Compound  Space group  Method  Remark  Result
RhCs4O4  I4/m, no. 87  MACE-MPA-0 (machine-learned potential)  not the ground state  isotropic shear modulus μ (Hill approximation) 7.49 GPa; Young's modulus E in the Hill approximation 20.38 GPa; single-crystal elastic constant C11 44.76 GPa; single-crystal elastic constant C12 18.59 GPa; single-crystal elastic constant C13 15.90 GPa; single-crystal elastic constant C33 32.81 GPa
Sn8In4Cu2AuPd  C2/m, no. 12  PET-OMat-S (machine-learned potential)  -  isotropic shear modulus μ (Hill approximation) 8.65 GPa; Young's modulus E in the Hill approximation 24.48 GPa; maximum phonon frequency at Γ (simulation cell) 181.6 cm^-1; energy of mixing ΔE_mix (reference states: AuCuIn2Sn4 and PdCuIn2Sn4, both in space group P2/m) -1.282 meV/atom; Hill-averaged Poisson ratio 0.414; aggregate compressional wave velocity VP 2.806 km/s
CuPd6Co4Fe  Pmm2, no. 25  EAM (force field)  -  isotropic shear modulus μ (Hill approximation) 58.15 GPa; Young's modulus E in the Hill approximation 157.7 GPa; maximum phonon frequency at Γ (simulation cell) 254.4 cm^-1; Hill-averaged Poisson ratio 0.356; aggregate compressional wave velocity VP 5.002 km/s; transverse sound velocity vt of the polycrystalline aggregate 2.366 km/s
Pt3In8Ga  Pm-3m  MACE-MPA-0 (machine-learned potential)  -  isotropic shear modulus μ (Hill approximation) 26.19 GPa; Young's modulus E in the Hill approximation 69.55 GPa; single-crystal elastic constant C11 97.86 GPa; single-crystal elastic constant C12 51.97 GPa; single-crystal elastic constant C44 28.61 GPa; Hill-averaged Poisson ratio 0.328
Al2Pt2Co3Ti3  C2/m, no. 12  PET-OMat-S (machine-learned potential)  -  isotropic shear modulus μ (Hill approximation) 59.71 GPa; Young's modulus E in the Hill approximation 159.6 GPa; Hill-averaged Poisson ratio 0.336; aggregate compressional wave velocity VP 5.154 km/s; transverse sound velocity vt of the polycrystalline aggregate 2.559 km/s; θD from elastic constants 355.4 K
Hg3SSe2  Cc  Stillinger-Weber (force field)  -  isotropic shear modulus μ (Hill approximation) 20.43 GPa; Young's modulus E in the Hill approximation 54.72 GPa; Hill-averaged Poisson ratio 0.339; aggregate compressional wave velocity VP 3.221 km/s; transverse sound velocity vt of the polycrystalline aggregate 1.589 km/s; θD from elastic constants 176.9 K
Bi3Sb3Te8  C2/m, no. 12  MACE-MPA-0 (machine-learned potential)  -  isotropic shear modulus μ (Hill approximation) 17.35 GPa; Young's modulus E in the Hill approximation 44.03 GPa; maximum phonon frequency at Γ (simulation cell) 132.3 cm^-1; energy of mixing ΔE_mix (reference states: Bi3Te4 and Sb3Te4, both in space group Cmmm) -3.596 meV/atom; Hill-averaged Poisson ratio 0.269; aggregate compressional wave velocity VP 2.849 km/s
Mn2PtNi5La4Si8  I-42m, no. 121  SevenNet-l3i5 (machine-learned potential)  -  isotropic shear modulus μ (Hill approximation) 41.97 GPa; Young's modulus E in the Hill approximation 111.0 GPa; maximum phonon frequency at Γ (simulation cell) 315.1 cm^-1; energy of mixing ΔE_mix (reference states: La2Ni3MnSi4 and La2Pt3MnSi4, both in space group P-4m2) -1.338 meV/atom; Hill-averaged Poisson ratio 0.323; aggregate compressional wave velocity VP 4.811 km/s
NbTaVC3  P3m1, no. 156  PET-OMat-S (machine-learned potential)  -  isotropic shear modulus μ (Hill approximation) 177.3 GPa; Young's modulus E in the Hill approximation 442.3 GPa; single-crystal elastic constant C11 519.3 GPa; single-crystal elastic constant C12 171.7 GPa; single-crystal elastic constant C13 188.7 GPa; single-crystal elastic constant C33 488.3 GPa
MnSrSi  P4/nmm, no. 129  PET-OMat-S (machine-learned potential)  doubtful: it relaxed to a cell whose proportions differ from the given one's by over 8%  isotropic shear modulus μ (Hill approximation) 31.43 GPa; Young's modulus E in the Hill approximation 75.70 GPa; single-crystal elastic constant C11 93.84 GPa; single-crystal elastic constant C12 14.09 GPa; single-crystal elastic constant C13 31.35 GPa; single-crystal elastic constant C33 50.60 GPa
RhLi2K2O4  C2/m, no. 12  PBEsol  -  isotropic shear modulus μ (Hill approximation) 42.08 GPa; Young's modulus E in the Hill approximation 107.2 GPa; maximum atom-resolved spin moment 0.539 μB; Hill-averaged Poisson ratio 0.273
Ga2Cu12AuAg  Imm2, no. 44  PET-MAD-S 1.6 (machine-learned potential)  -  isotropic shear modulus μ (Hill approximation) 45.67 GPa; Young's modulus E in the Hill approximation 122.6 GPa; maximum phonon frequency at Γ (simulation cell) 235.1 cm^-1; energy of mixing ΔE_mix (reference states: AuCu6Ga and AgCu6Ga, both in space group P-6m2) -0.158 meV/atom; Hill-averaged Poisson ratio 0.342; aggregate compressional wave velocity VP 4.380 km/s
Cs2Hg3Sn2S8  P-1  PBEsol  -  isotropic shear modulus μ (Hill approximation) 7.76 GPa; Young's modulus E in the Hill approximation 20.09 GPa; Hill-averaged Poisson ratio 0.295; aggregate compressional wave velocity VP 2.264 km/s; transverse sound velocity vt of the polycrystalline aggregate 1.221 km/s; θD from elastic constants 132.1 K
RhLa2  R-3m, no. 166  PET-OMat-S (machine-learned potential)  -  isotropic shear modulus μ (Hill approximation) 10.45 GPa; Young's modulus E in the Hill approximation 26.73 GPa; single-crystal elastic constant C11 55.13 GPa; single-crystal elastic constant C12 26.06 GPa; single-crystal elastic constant C13 18.10 GPa; single-crystal elastic constant C33 13.78 GPa
YSc2N3  Pmmn  PBEsol  -  isotropic shear modulus μ (Hill approximation) 146.2 GPa; Young's modulus E in the Hill approximation 350.8 GPa; Hill-averaged Poisson ratio 0.200; aggregate compressional wave velocity VP 8.825 km/s; transverse sound velocity vt of the polycrystalline aggregate 5.404 km/s; θD from elastic constants 771.3 K
AuCuNi8  C2/m, no. 12  PET-OMat-S (machine-learned potential)  -  isotropic shear modulus μ (Hill approximation) 70.70 GPa; Young's modulus E in the Hill approximation 188.3 GPa; maximum phonon frequency at Γ (simulation cell) 278.7 cm^-1; energy of mixing ΔE_mix (reference states: Ni4Cu and Ni4Au, both in space group Immm) 2.052 meV/atom; Hill-averaged Poisson ratio 0.332; aggregate compressional wave velocity VP 5.187 km/s
InAgAuCa  F-43m, no. 216  PET-OMAD-S (machine-learned potential)  -  isotropic shear modulus μ (Hill approximation) 21.05 GPa; Young's modulus E in the Hill approximation 57.31 GPa; single-crystal elastic constant C11 84.20 GPa; single-crystal elastic constant C12 61.38 GPa; single-crystal elastic constant C44 31.68 GPa; Hill-averaged Poisson ratio 0.362
Al2In3N2P3  R3m, no. 160  PBEsol  -  isotropic shear modulus μ (Hill approximation) 39.93 GPa; Young's modulus E in the Hill approximation 104.7 GPa; single-crystal elastic constant C11 151.2 GPa; single-crystal elastic constant C12 63.16 GPa; single-crystal elastic constant C13 55.99 GPa; single-crystal elastic constant C33 181.5 GPa
Nb4W3C3N4  P3m1  PET-OMat-S (machine-learned potential)  -  isotropic shear modulus μ (Hill approximation) 208.7 GPa; Young's modulus E in the Hill approximation 517.2 GPa; single-crystal elastic constant C11 602.7 GPa; single-crystal elastic constant C12 194.3 GPa; single-crystal elastic constant C13 160.8 GPa; single-crystal elastic constant C33 744.0 GPa
GaAlAu2S4  I222, no. 23  PET-OMat-S+D3(BJ) (machine-learned potential)  -  isotropic shear modulus μ (Hill approximation) 16.94 GPa; Young's modulus E in the Hill approximation 43.08 GPa; maximum phonon frequency at Γ (simulation cell) 456.7 cm^-1; energy of mixing ΔE_mix (reference states: AuAlS2 and AuGaS2, both in space group Ibam) 1.866 meV/atom; Hill-averaged Poisson ratio 0.271
Al2In3NP4  Cm, no. 8  MACE-MPA-0+D3(BJ) (machine-learned potential)  -  isotropic shear modulus μ (Hill approximation) 31.90 GPa; Young's modulus E in the Hill approximation 85.35 GPa; Hill-averaged Poisson ratio 0.338; empirically estimated Vickers hardness 4.817 GPa; aggregate compressional wave velocity VP 5.521 km/s; transverse sound velocity vt of the polycrystalline aggregate 2.733 km/s
PtCs2Cl2Br2  Pmm2, no. 25  r2SCAN  -  isotropic shear modulus μ (Hill approximation) 6.18 GPa; Young's modulus E in the Hill approximation 15.51 GPa; Hill-averaged Poisson ratio 0.254; aggregate compressional wave velocity VP 2.134 km/s; transverse sound velocity vt of the polycrystalline aggregate 1.225 km/s; θD from elastic constants 118.7 K
MgSrO2  P3121, no. 152  HSE06  -  isotropic shear modulus μ (Hill approximation) 42.73 GPa; Young's modulus E in the Hill approximation 111.4 GPa; single-crystal elastic constant C11 159.9 GPa; single-crystal elastic constant C12 77.50 GPa; single-crystal elastic constant C13 57.41 GPa; single-crystal elastic constant C33 147.6 GPa
Sn3Ga12Sb6TeS2  Fmm2, no. 42  PBEsol  doubtful: the smearing may have much effect on the result  isotropic shear modulus μ (Hill approximation) 23.68 GPa; Young's modulus E in the Hill approximation 60.92 GPa
Pd2Rb3CsH4  Amm2, no. 38  HSE06  -  isotropic shear modulus μ (Hill approximation) 6.99 GPa; Young's modulus E in the Hill approximation 18.03 GPa; energy of mixing ΔE_mix (reference states: Cs2PdH2 and Rb2PdH2, both in space group I4/mmm) 5.222 meV/atom; Hill-averaged Poisson ratio 0.290; aggregate compressional wave velocity VP 2.433 km/s; transverse sound velocity vt of the polycrystalline aggregate 1.324 km/s
ordered MgIn4.5Ga0.5  P4/mmm, no. 123  PET-OMAD-S (machine-learned potential)  -  isotropic shear modulus μ (Hill approximation) 8.11 GPa; Young's modulus E in the Hill approximation 22.89 GPa; single-crystal elastic constant C11 49.10 GPa; single-crystal elastic constant C12 38.88 GPa; single-crystal elastic constant C13 39.94 GPa; single-crystal elastic constant C33 48.84 GPa
ZnPt2Sc  P4/mmm, no. 123  PET-OMAD-S (machine-learned potential)  -  isotropic shear modulus μ (Hill approximation) 45.79 GPa; Young's modulus E in the Hill approximation 125.2 GPa; single-crystal elastic constant C11 184.3 GPa; single-crystal elastic constant C12 167.5 GPa; single-crystal elastic constant C13 104.0 GPa; single-crystal elastic constant C33 303.9 GPa
Ir2PtGe4  C2/m  PET-OMat-S (machine-learned potential)  -  isotropic shear modulus μ (Hill approximation) 46.45 GPa; Young's modulus E in the Hill approximation 122.0 GPa; Hill-averaged Poisson ratio 0.314; aggregate compressional wave velocity VP 3.900 km/s; transverse sound velocity vt of the polycrystalline aggregate 2.031 km/s; θD from elastic constants 256.6 K
Au4PdSc  C2/m, no. 12  PET-OMAD-S (machine-learned potential)  -  isotropic shear modulus μ (Hill approximation) 44.10 GPa; Young's modulus E in the Hill approximation 121.0 GPa; Hill-averaged Poisson ratio 0.371; aggregate compressional wave velocity VP 3.724 km/s; transverse sound velocity vt of the polycrystalline aggregate 1.685 km/s; θD from elastic constants 221.1 K
Mo2AsP2  Cm, no. 8  PET-MAD-S 1.6 (machine-learned potential)  -  isotropic shear modulus μ (Hill approximation) 114.7 GPa; Young's modulus E in the Hill approximation 277.4 GPa; maximum phonon frequency at Γ (simulation cell) 491.6 cm^-1; energy of mixing ΔE_mix (reference states: Mo2P3 and Mo2As3, both in space group P-6m2) 31.72 meV/atom; Hill-averaged Poisson ratio 0.209; aggregate compressional wave velocity VP 6.798 km/s
Ga2AlLi3O6  Cm, no. 8  MACE-MPA-0 (machine-learned potential)  -  isotropic shear modulus μ (Hill approximation) 40.99 GPa; Young's modulus E in the Hill approximation 105.8 GPa; maximum phonon frequency at Γ (simulation cell) 835.9 cm^-1; energy of mixing ΔE_mix (reference states: LiAlO2 and LiGaO2, both in space group R3m) -4.983 meV/atom; Hill-averaged Poisson ratio 0.291; aggregate compressional wave velocity VP 6.244 km/s
ZnCu3Ni4  I4/mmm, no. 139  PBEsol  -  isotropic shear modulus μ (Hill approximation) 59.19 GPa; Young's modulus E in the Hill approximation 161.0 GPa; single-crystal elastic constant C11 341.2 GPa; single-crystal elastic constant C12 51.67 GPa; single-crystal elastic constant C13 183.2 GPa; single-crystal elastic constant C33 210.8 GPa